First-principles data

moganite (SiO2), H substitutional on O (site 1 of 3), 1/24 substitution by r²SCAN+D3(BJ) → net spin magnetic moment per cell 1 μ_B, max. atomic spin moment ms 0.139 μ_B
LaRuIn5 (space group P4/mmm), neutral missing Ru atom, 28-atom supercell, referenced to the pure elements by r²SCAN+SOC → formation energy 0.81 eV
SrTiVO5 (space group C2/c), Ba substitutional on Sr, 1/4 substitution by r²SCAN (remark: doubtful: the cells may differ in a second way, such as a distortion that only some of them made, so their differences needn't come from the stated change) → average DOS within approximately ±0.4 eV of the Fermi level 0.182 states/eV per atom, degree of spin polarisation around EF 92.73 %, max. atomic spin moment ms 1.028 μ_B
TaRhZn2 (space group Cmm2) by r²SCAN → cell parameter a 4.223 angstrom, lattice constant b 4.226 angstrom, unit cell dimension c 6.619 angstrom, calculated density 11.66 g cm⁻³, average nearest-neighbour interatomic distance 2.634 angstrom, mean Ta–neighbor distance (14 nearest neighbors) 2.893 angstrom
GdOCl (space group P4/nmm), (100) surface, 5.8 Å film by HSE → net magnetic moment μ 2.33 Bohr magnetons per atom
W3Mo3Al2 (space group R32), (10-10) surface, 6.0 Å film by HSE → vacuum work function 4.38 eV
MoAl2 (space group Cmcm), (001) surface, 9.2 Å film by HISS → vacuum work function 4.05 eV
MgTi2Pd9 (space group P4/mmm), neutral Mg-on-Pd antisite (site 4 of 4), 48-atom cell, from the pure elements by PET-OMat-S (machine-learned potential) → formation energy -0.46 eV
CdIn2S2Se2 (space group C2), Te substitutional on S, 1/10 substitution by r²SCAN → energy of substitution 0.61 eV
MnGa2S3Te (space group P1), neutral missing S atom (site 2 of 3), supercell size: 35 atoms by HSE → theoretical largest Eg near the Fermi energy 2.347 eV, theoretical E_LUMO − E_HOMO 2.347 eV, net spin magnetic moment per cell 25 μ_B, max. atomic spin moment ms 4.489 μ_B
2H-NbSe2, neutral missing Nb atom, 24-site supercell, μ_Se at the Se-rich limit by DFT-LDA (remark: doubtful: it includes the strain energy of another functional's geometry) → formation energy 1.89 eV
(010) Sc6Ge2PTe3 surface (space group C2/m), 17.7 Å slab by PET-OMAD-S (machine-learned potential) → surface energy γ 1.29 J/m2
Fe5Pt5Pd2, (100) film, about 12 Å thick (on the ordered crystal's own axes), with Co for the outermost Fe by HSE → net magnetic moment μ 1.48 Bohr magnetons per atom
(010) Sc6Sb5Se surface (space group C2/m), 6.1 Å slab by PET-OMAD-S (machine-learned potential) → surface energy γ 1.18 J/m2
(110) CoSn4 surface (space group I41/acd), 6.5 Å slab by HSE12 → theoretical energy band gap 0.00 eV
Zr2NbPt9 (space group P4/mmm), neutral Nb-on-Zr antisite defect, supercell size: 24 atoms by r²SCAN → average DOS within approximately ±0.4 eV of the Fermi level 0.770 states/eV per atom
TiIr2 (space group Cmmm), (010) surface, 17.7 Å film by PET-OMAD-S (machine-learned potential) → surface energy γ 2.91 J/m2
Ti3Zn2Ga (space group Cmmm), (100) surface, 7.9 Å film by r²SCAN → theoretical energy band gap 0.00 eV
chalcopyrite AgAlS2, Cd substitutional on Ag, 1/8 substitution by PET-OMAD-S (machine-learned potential) → energy of substitution -0.02 eV
Mo2AsP (space group Pmc21) by HSE → theoretical energy band gap 0.00 eV
Cd5InHg2Zn4S12 (space group P3m1), intermediate pair by vdW-DF2 (remark: doubtful: it includes the strain energy of another functional's geometry) → energy change ΔE on forming the pair from isolated defects 0.099 eV
Ti5Se4 (space group I4/m), Cr substitutional on Ti (7-fold site), 1/15 substitution by r²SCAN+rVV10 → average DOS within approximately ±0.4 eV of the Fermi level 0.677 states/eV per atom
WRu3 (space group I4/mmm) by GGA-PBEsol → frequency of the lowest Γ-point optical mode (negative values denote imaginary frequencies) 121.6 cm-1
ZnMn2SnO6 (space group R3), neutral Mn-on-Sn antisite, 40-atom cell by DFT-LDA → net spin magnetic moment per cell 35 μ_B, max. atomic spin moment ms 4.479 μ_B